Calculations on a superlattice of alternating (111) layers of perovskite BaTiO3 and BaZrO3 (1/1 cation-layer stacking, stress-free) with HSE06 on r2SCAN+rVV10 geometries (remark: not checked against measurements) yield an energy relative to 0.5 perovskite BaTiO3 + 0.5 perovskite BaZrO3 of 0.2 meV per formula unit.